DFT results

Compound; Case; Functional; Remark; Calculated electronic band gap of the thin slab prior to the step, with surface states included [eV]; Highest occupied orbital energy of the initial slab on the absolute vacuum scale [eV]; Vacuum-aligned LUMO level of the starting slab [eV]; Calculated HOMO–LUMO gap of the thin slab after the step (including surface states, any gaseous product removed) [eV]; Highest occupied eigenvalue of the reacted slab, referenced to the vacuum level, with no gas-phase products present [eV]; Lowest unoccupied eigenvalue of the reacted slab, referenced to the vacuum level, with no gas-phase products present [eV]
amorphous SiO2 with 1.4 free OH per nm²; "etch step (*O)SiF3 + HF(g) + HF(g) → *OH + HF(g) + SiF4(g) (HF breaking the last Si-O back bond, with a second HF as the proton's relay; once the site has reacted with 2 HF), at the Si that starts bonded to F at 1.56, F at 1.57, F at 1.58 and O at 1.59 Å, whose 1.59 Å bond breaks, 1.45 nm² cell"; HSE06-D3(BJ)//r2SCAN+rVV10; "one patch of a glass that a learned potential made; one site of one small amorphous model; the surface is metastable, as it has a lower form"; 6.79; -8.91; -2.13; 6.78; -8.41; -1.63